Simulation summary

We ran r2SCAN on Fe$_{2}$PdSn (#216) and found that its E$_{form}$ is -0.1 eV/atom.
When Lu$_{4}$FeSbO$_{10}$ (#6) is calculated with r2SCAN+U, the energy gain ΔE of the spin-spiral (SS) state vs. the lowest collinear state is 2.2 meV per magnetic atom, the turn angle per unit length of the magnetic spiral is 222 ° per nm, the spin-spiral period is 16 angstrom and the canting angle from collinear alignment of the spin spiral's closest spins that rotate relative to each other is 77 degrees.
We ran r2SCAN on BaCrHfO$_{6}$ (#113) and found that its calculated smallest valence-to-conduction band separation at the same k-point is 1.31 eV.
When Ti$_{4}$Mo$_{2}$Fe$_{7}$(0001) (#166) is calculated with r2SCAN, the γ$_{surf}$ is 2.6 J/m2.